First-principles data

dielectric-dependent r2SCAN hybrid on r2SCAN geometries predicts that Ge on As's site at the B core of the 30° Shockley partial in BAs (F-43m) (Burgers vector 1/6⟨112⟩, line along ⟨110⟩, glide plane (111), core structure: glide set, with its core atoms paired along the line, one defect per 13.5 Å of line) (remark: the same calculation in r2SCAN missed its lab check in Si; only the best place tried, as it's hardly bound or is repelled; includes the potential of a charged line, which depends on the cell) has a binding energy to the dislocation (positive if they attract, charge -1) of -0.05 eV.
r2SCAN gives ZrO2 with the monoclinic P21/c structure, Ho acceptors on 6.25% of the cation sublattice, O-site vacancies (1.56%) providing charge compensation (unstressed, disorder represented by a single Zr30Ho2O63 quasirandom cell) (remark: not checked against measurements) an energy relative to the polar Pca21 phase of -42.8 meV per formula unit.
r2SCAN+rVV10//rev-vdW-DF2 gives (CH3)2NNH2* dissociation to CH3N(CH3)NH* + H* at the (111) surface of platinum (remark: the same calculation in rev-vdW-DF2 missed its lab check) an activation barrier from the adsorbed reactant of 0.82 eV and an energy of the transition state relative to the gas-phase reactant of -1.17 eV.
RPBE//rev-vdW-DF2 predicts that the reaction RuCp(CO)2* → Ru(CO)2* + (Cp)* on Ru(10-11) (remark: this method puts whole depositions too far uphill) has a reaction energy (each species adsorbed separately) of 0.05 eV.
RPBE gives a CsCl-type RuAl bicrystal with Sn-for-Ru substitution at its Σ5 (310)[001] symmetric tilt boundary (GB solute coverage = 1.18 atoms nm⁻²) (remark: not checked against measurements) a segregation energy from the same sort of site in bulk RuAl (negative if bound) (most stable site) of -0.94 eV.
HISS gives an O vacancy near the interface of amorphous Al2O3 on SnO(001) (2.6 Å into the amorphous Al2O3 from interface 2, at a site bonded to 3 Al) (remark: one site in one model; one charge is only metastable; a lower structure may be missing; the same calculation in HSE06 missed its lab check) a transition level above valence band of SnO (+2/+1) of 0.63 eV.
harmonic transition-state theory on r2SCAN+rVV10//rev-vdW-DF2 gives H transfer from adsorbed SiH4 to the surface, leaving adsorbed SiH3, on Si-terminated C54-TiSi2(111) already bearing 3.7 N(CH3)2 per square nanometer (in-plane cell area 1.36 nm²) (remark: the same calculation in rev-vdW-DF2 missed its lab check on clean surfaces' barriers; the barrier may be far too high, as the top wasn't joined to the reactant; any barrier to entering the layer is left out; no saddle, as the path falls straight to the products) a log10 of the reaction probability per collision from the gas (300 °C, if the layer doesn't block it) of -4.9.
PBEsol ΔSCF on r2SCAN+rVV10 geometries gives a C atom (in C14H17Ru; bonded to H and 2 C, and to 2 Ta of the surface) of reacted Ru(EtCp)2 (split into C14H17Ru (on Ta) and H (on Ta)) on pristine Ta(110) (surface coverage 0.81 nm⁻²) (remark: its lab check passed, but had no case like this; other products may be lower) a core-level C 1s binding energy (from the Fermi level, calibrated to one measured line) of 284.49 eV.
r2SCAN+rVV10 gives the band of the scissor of NH2 bonded to Ga (2 modes per cell) at the reacting site after the step N-H* + HfCl4 → N-HfCl3* + HCl on GaN(10-10) surface with each top-layer Ga capped by one NH2 and each top-layer N by one H (in-plane cell area of 1.0 nm²) (remark: the product may have lower forms) a harmonic wavenumber of the band's lowest mode of 1579 cm-1, a harmonic wavenumber of the band's highest mode of 1599 cm-1, a harmonic wavenumber (as seen by a field normal to the surface) of 1590 cm-1 and a harmonic wavenumber (as seen by a field parallel to the surface) of 1595 cm-1.
r2SCAN predicts that the complex formed by C on the Si site and Si-site Ga in 4H-carborundum (lowest-energy structure taken separately for each charge) (remark: not checked against measurements) has a relaxation volume (charge 0) of -5.7 Å³, a slope of the formation energy with tensile biaxial strain in the (001) plane (charge 0) of 181 meV/%, a slope of the formation energy with tensile strain under uniaxial stress along [100] (charge 0, minimum over orientations) of 26 meV/% and a slope of the formation energy with tensile strain under uniaxial stress along [100] (charge 0, maximum over orientations) of 96 meV/%.
r2SCAN gives an O atom (bonded to 3 In and 1 Ga; 3.73 Å from the defect) at interstitial H (charge -1; as a hydroxyl; nearest metals Ga at 2.4 Å, Zn at 2.4 Å, In at 2.5 Å, In at 2.8 Å and Ga at 3.3 Å) in InGaZnO4 quenched into the amorphous state at 3 K ps⁻¹ (remark: not checked against measurements; a learned potential made the glass; it may ionize in a larger cell; metals trap two of the electrons, and in HSE06 such forms are almost never as stable as charge +1; includes a lasting rearrangement of the glass; without the cell's charged background, about 0.2 eV higher per unit of positive charge; with the core hole its sign may differ) an initial-state O 1s binding-energy shift (relative to its element's mean in the defect-free film) of -0.23 eV and an initial-state O 1s binding-energy shift (relative to the same atom without the defect) of -0.27 eV.
r2SCAN+rVV10 predicts that an Os adatom on Rh(100) (remark: the program warned about an electronic state) has a distance to the nearest Rh atom (at the easiest hop's saddle) of 2.30 Å, a height above the clean surface's outermost atom (at the easiest hop's saddle) of 1.76 Å, a Bader charge (at the easiest hop's saddle) of 0.10 e and a magnitude of its Hirshfeld spin moment (at the easiest hop's saddle) of 2.29 μB.
TASK gives near-interface V_O in an Al2O3/SiO2/Si(001) heterostructure (1.4 Å inside the a-SiO2 layer, measured from interface 4 at the lower Si (001) face, site with 2 Si neighbours) (remark: one site in one model; the same calculation in HSE06 missed its lab check) an effective correlation energy U (charge 0) of 3.06 eV.
ωB97X-D3(BJ) gives the post-reaction complex of the ligand exchange HfHI3 + SiH4 → HfH2I2 + SiH3I in the gas phase (spin multiplicity 1) a Si-I distance (bond that the reaction forms) of 2.46 Å and a Si-I Mayer bond order (bond that the reaction forms) of 1.00.
r2SCAN on r2SCAN+rVV10 geometries gives a Mo atom (in ClMoO2; bonded to 2 O and Cl, and to As of the surface) of the adsorbed product of the step MoO2Cl2 → MoO2Cl* + Cl* on clean (110) surface of InAs (surface coverage 0.64 nm⁻²) (remark: the product may have lower forms; less sure, as electrons probably drifted into a level that the hole pulls down) a Bader charge of Mo (with the core hole, counting its charge) of 1.68 e and an adsorbate's gain of Bader electrons with the core hole (which overstates the charge transfer) of 0.97.
DD-PBE0 on HSE06 geometries gives the complex formed by Zn-site Cu and Zn-site Li in zinc monoxide (charge -1, spin 1/2, about Cs symmetry, nucleus: Cu with 4 O at 1.86 to 2.02 Å, part of the defect and with the most spin) (remark: transition-metal guests' couplings missed their lab check; the orbital term is left out, and may be large) an axial ⁶³Cu hyperfine coupling b (A∥ = a + 2b) of 294 MHz.
r2SCAN gives N_O defect near the interface between amorphous HfO2 and the amorphous In3GaZn2O8 beneath it (0.5 Å into the amorphous In3GaZn2O8 from interface 1, at a site bonded to 1 Ga + 1 Hf + 1 Zn, Fermi level at the VBM of amorphous In3GaZn2O8, against N2 molecules and O2 molecules) (remark: one site in one model; includes a wider rearrangement of the stack; not checked against measurements) a formation energy (charge -1) of 5.85 eV.
rev-vdW-DF2 gives the reaction CH3NCHC(CH2)O* → CH3NCH* + CH2CO* on Ni/Si-terminated NiSi(010) (axes b < a < c) (remark: this method missed its lab check) an activation barrier from the adsorbed reactant of 1.28 eV.
optB88-vdW//rev-vdW-DF2 predicts that the reaction Co(iPr-amd)2(g) + 2 SiH2Cl2(g) → CoSi2(s) + 2 CH3CH(CH3)NCCH2(g) + 2 CH3CN(g) + C2H4(g) + 3 H2(g) + 4 HCl(g) (iPr-amd: N,N'-diisopropylacetamidinate) (remark: this method missed its lab check, putting depositions too far uphill) has an electronic reaction energy of 8.01 eV, a reaction free energy with each gas at 1 bar (200 °C) of 0.49 eV, a reaction free energy with each gas at 1 bar (300 °C) of -0.84 eV and a reaction free energy with each gas at 1 bar (400 °C) of -2.17 eV.
HISS gives the complex formed by a N substitutional and a Pt substitutional in elemental silicon (spin-polarized, total moment 0 μB at charge state +1 and 1 μB at charge state 0) (remark: one charge is never the lowest (negative U); this method missed its lab check) a transition level above valence band (+1/0) of 0.67 eV and a transition level below conduction band (+1/0) of 0.75 eV.
r2SCAN-D4/SMD//B3LYP-D4 predicts that the aqueous cleavage of the Si-O bond of Si(CH2CH2CF3)(OH)2-OSiH3 (a cluster model of a low-k film or a silane's monolayer) by water (3 further explicit waters, in pure water, associative path) (remark: this method missed its lab check) has a Gibbs energy barrier at 25 °C (largest rise from the reactants or any minimum reached first) of 89.8 kJ/mol and a log10 of the Eyring rate per bond in s⁻¹ (25 °C, in pure water) of -2.9.
RPBE gives tungsten monocarbide (#187) (WC-type, (0001)[1-100] shear under constant 2 GPa hydrostatic tension, other stress components relaxed, stress and strain relative to the hydrostatic state) (remark: not checked against measurements) an ideal shear strength (first peak of the true stress) of 32.3 GPa and an engineering shear strain at the peak stress of 15.3 %.
rev-vdW-DF2 predicts that H2O adsorbed on the AlCl-precovered (3.0 nm⁻²), Al/Rh-terminated RhAl(110) surface (in-plane cell area 1.01 nm²) (remark: the search may have missed a lower arrangement of the layer) has a shortest bond from adsorbate O to surface Al of 1.98 Å and a longest O-H bond length within the adsorbate of 0.99 Å.
transition-state theory on r2SCAN+rVV10 gives the reaction Si-C + H2S → Si-SH + H-C of one molecule with one Si-C bond in organosilicate glass (SiCOH) with CH2 as a quarter of its bridges (modelled as Si32C16O48H32) (at one 1.87 Å bond picked for a low transition state, with the attacked Si bonded to 2 O and 2 C, and the leaving C to 2 H and 2 Si at angles of 109°, 110° and 111° to the bond) (remark: not checked against measurements; the glass is a bond-switching model; may be several orders of magnitude too high; no tunnelling or back reaction) a log10 of the rate constant in s⁻¹ (once the molecule is beside the bond, 25 °C) of -28.3 and a log10 of the rate per bond in s⁻¹ (in equilibrium with the gas at 1 bar, 25 °C) of -28.3.